* Y4MgAgAl2 (space group R-3m): r2SCAN states at the Fermi level per eV per atom of its element (Y 4d) 1.20, states at the Fermi level per eV per atom of its element (Ag 4d) 0.14, states at the Fermi level per eV per atom of its element (Al 3p) 0.12